{"compound": "gaseous CF3CN", "system": "name: trifluoroacetonitrile", "method": "ωB97M-V without VV10//ωB97X-D3(BJ)", "dipole moment μ [D]": 1.39, "orientationally averaged static electronic polarizability [Å³]": 4.75}
{"compound": "gadolinium-doped ZrO2, monoclinic P21/c polymorph, 6.25% cation-site substitution, 1.56% of O sites vacant as compensation", "system": "epitaxially strained to the (001) plane of the polar phase at -2% biaxial strain, in its own lowest-energy orientation, single Zr30Gd2O63 SQS", "method": "PBEsol", "remark": "not checked against measurements", "relative energy with respect to the ferroelectric Pca2_1 film [meV per formula unit]": -22.4}
{"compound": "clean (111) surface of Ir", "system": "reaction AlHMe2 → AlMe2* + H* (dissociative adsorption), 1.02 nm² simulation cell", "method": "r2SCAN+rVV10", "remark": "this method missed its lab check on barriers; a higher saddle may lie on the way; other bonds change too; the saddle covers only a later part of the step; the saddle may be that of another motion", "activation energy of the reverse reaction [eV]": 0.20}
{"compound": "the transition state of the gas-phase ligand exchange WOCl4 + Al(CH3)3 → WO(CH3)Cl3 + Al(CH3)2Cl", "system": "singlet path, step 1 of 2", "method": "ωB97X-D3(BJ)", "Al-Cl bond distance (bond that forms during the reaction) [Å]": 2.32, "Mayer bond order of the new Al–Cl bond made by the reaction": 0.51}
{"compound": "a-HfO2 (6.7 OH/nm²)", "system": "MoO2Cl2 adsorbed on a full inhibitor layer of 3-hexyne (bound by hexyne + H* → C6H11*; 2.5 per nm²), 1.19 nm² periodic slab model", "method": "r2SCAN+rVV10", "remark": "not checked against measurements; one patch of a glass that a learned potential made", "adsorption energy of the intact molecule, negative when bound [eV]": -0.44}
{"compound": "Cu(111)/bcc Ta(110) CSL heterointerface containing Mn", "system": "1 solute per 0.78 nm², 14:10 surface unit cell match, twist angle 10.2°, Ta strain 3.1% and -2.7%", "method": "RPBE", "remark": "the same calculation in r2SCAN missed its lab check; an idealized interface, with no sites tried inside the Ta; the conductor would break within itself first", "effect of solute on work of separation, per solute atom, Rice-Wang (positive = cohesion-enhancing, negative = embrittling), Cu-side fracture surface carrying the solute [eV]": 0.23}
{"compound": "zinc-blende GeSi", "system": "substitutional P on the Si site, an ordered alloy, charge +1, atom: Si with 4 Ge at 2.40 to 2.41 Å, 3.9 Å from the defect", "method": "r2SCAN ΔSCF", "remark": "such values missed their lab check; metastable, as the same atoms form a lower defect; one k-point can split like atoms by about 0.3 eV; the frozen core may make Si's shifts 10 to 20% too large", "ΔBE(Si 2p) vs. defect-free bulk [eV]": 0.29, "initial-state term of ΔE_B(Si 2p) (defective minus perfect crystal) [eV]": 0.29, "ΔE_B(Si 2p) due to final-state effects (vs. the pristine host) [eV]": 0.00}
{"compound": "gas-phase ion-pair formation e⁻ + MoCpMe(CO)3 → MoMe(CO)3⁺ + Cp⁻ + e⁻", "method": "r2SCAN-D4//ωB97X-D3(BJ)", "remark": "not checked against measurements", "thermochemical threshold E_th(0 K) [eV]": 9.62}
{"compound": "amorphous SiO2 with 4.1 OH per nm²", "system": "etch step (*O)2Si(OH)2 + HCl(g) → (*O)2SiCl(OH) + H2O(g) (HCl replacing OH), at a site where one Si atom starts bonded to O at 1.60, O at 1.63, O at 1.64, O at 1.64 Å, 1.45 nm² cell", "method": "r2SCAN+rVV10", "remark": "one patch of a glass that a learned potential made; one site of one small amorphous model; the surface is metastable, as it has a lower form", "Si-Cl distance of the newly formed bond in the product [Å]": 2.02}
{"compound": "amorphous InGaZnO4 with a low mass density of 5.53 g cm⁻³", "system": "Zn atom (bonded to 4 O; 2.76 Å from the defect) at interstitial H (charge -1; as a hydroxyl; nearest metals Ga at 2.6 Å, Ga at 2.7 Å, Zn at 2.8 Å, In at 2.9 Å and In at 3.0 Å)", "method": "LAK on r2SCAN geometries", "remark": "such values missed their lab check; a learned potential made the glass; metals trap two of the electrons, and in HSE06 such forms are almost never as stable as charge +1; includes a lasting rearrangement of the glass", "⁶⁷Zn C_Q [MHz]": -25.1}
{"compound": "c-In2O3", "system": "substitutional Ge on the In site, In(S6) site, q = +1, without phonon-carrier scattering", "method": "PBEsol (partly with r2SCAN force constants) + T-matrix and Boltzmann transport", "remark": "the same calculation in r2SCAN missed its lab check on dopants that give free carriers; the defect's scattering is probably a little low", "defect density required to reduce the lattice thermal conductivity by 10% at 300 K [cm⁻³]": 2.5e+20}
{"compound": "CH3C on Si-terminated C54-TiSi2(111)", "method": "rev-vdW-DF2", "smallest bond length between C of the adsorbate and Si of the surface [Å]": 1.89, "smallest bond length between C of the adsorbate and Ti of the surface [Å]": 2.23, "C–C bond length in the adsorbate [Å]": 1.55, "intra-adsorbate C–H bond length [Å]": 1.10}
{"compound": "4H-CSi", "system": "substitutional F on the C site, C(k) site, total magnetization 0 μ_B (q = +1) and 1 μ_B (q = 0)", "method": "DD-r2SCAN", "remark": "such values missed their lab check", "structural relaxation energy of the q = +1 state from the atomic positions of the q = 0 state [eV]": 0.87, "Huang–Rhys factor for lattice relaxation after the charge-state change 0 → +1, evaluated in charge state +1": 15, "energy of the effective phonon mode at charge +1, 1D configuration coordinate for the +1/0 transition [meV]": 53, "energy of the effective phonon mode at charge 0, 1D configuration coordinate for the +1/0 transition [meV]": 38, "emission bandwidth at 0 K for hole capture by a center of charge 0 [eV]": 0.45}
{"compound": "gaseous InMe2(PH3)⁻", "system": "in loosely held pieces, anion of: dimethyl(phosphine)indium", "method": "ωB97M-V//ωB97X-D3(BJ)", "ground-state multiplicity": 1}
{"compound": "platinum atom replacing molybdenum in a free-standing 2H-MoTe2 monolayer", "method": "HSE06", "remark": "the defect holds the carrier little better than the perfect sheet does; such values missed their lab check", "ε(1-/2-) − E_v [eV]": 1.61, "E_c − ε(1-/2-) [eV]": -0.04, "ε(-1/-2) − E_vac [eV]": -3.60}
{"compound": "reaction of RhCl(CO)2 with SiH4 to form Rh(SiH3)(CO)2 and HCl in the gas phase", "method": "transition-state theory with Eckart tunneling on PBE0-D3(BJ)//ωB97X-D3(BJ)", "remark": "not checked against measurements", "log10(k_∞/cm³ molecule⁻¹ s⁻¹) at 100 °C": -13.3, "log10(k_∞/cm³ molecule⁻¹ s⁻¹) at 200 °C": -13.2, "log10(k_∞/cm³ molecule⁻¹ s⁻¹) at 300 °C": -13.1, "log10(k_∞/cm³ molecule⁻¹ s⁻¹) at 400 °C": -13.0}